| Crystal | Space group | Case | Theory | Result | measured |
|---|---|---|---|---|---|
| trigonal Hf3SiNb2N6 | P-3m1 | - | TPSS | volume 10.9 Å³ per atom | - |
| orthorhombic ZrV2W3 | Cmmm | using the TaV2W3 cell parameters | DFT-LDA | density of states within about 0.2 eV of the Fermi level 0.859 states/eV per atom | - |
| orthorhombic Hf3Si3N8 | Imm2 | - | GGA-PBE | density 7.392 g/cm³; mean distance to the nearest neighbour 1.810 Å; lattice constant a 6.308 Å; lattice constant b 6.979 Å; lattice constant c 7.467 Å; mean distance from the Hf site to its first shell of neighbours 2.199 Å | - |
| rhombohedral CuZnSe2 | R3m | under biaxial strain of +1% in the (0001) plane | LAK | computed band gap 0.00 eV | - |
| orthorhombic GeSi2O6 | C222 | - | r2SCAN meta-GGA | volume 14.5 Å³ per atom | - |
| cubic Ca3Pb | Pm-3m | - | PET-OMat-S (machine-learned potential) | volume 33.0 Å³ per atom | - |
| trigonal Y2MgSe4 | P3m1 | P = 1.5 GPa | GGA-PBEsol | lattice constant a 4.615 Å; lattice constant c 11.80 Å; density 3.951 g/cm³; mean distance to the nearest neighbour 2.597 Å; mean distance from the Mg site to its first shell of neighbours 2.431 Å | - |
| cubic Laves phase LuAl2 | Fd-3m | - | GGA-PBEsol | formation energy -0.50 eV per atom | - |
| beta-quartz SiO2 | - | under biaxial strain of +3% in the (0001) plane | GGA-PBE | mean electron effective mass 0.51 electron masses | SiO2 (amorphous): electron mass 0.5 m_e (film, tunnelling effective mass, thermally grown thin oxide, Fowler-Nordheim tunnelling) |
| Fe3Sn | Fm-3m | no spin | GGA-PBE | energy relative to the ferromagnetic start 499.6 meV per Fe atom | - |
| orthorhombic Co2Si | Pnnm | using the Pd2Si cell parameters | GGA-PBEsol | net magnetic moment 0.72 μB per atom | - |
| TiIn | P4/mmm | +1.5% uniaxial strain along [100] | WC | density of states within about 0.2 eV of the Fermi level 0.790 states/eV per atom; mean Fermi velocity 3.719 10⁵ m/s | - |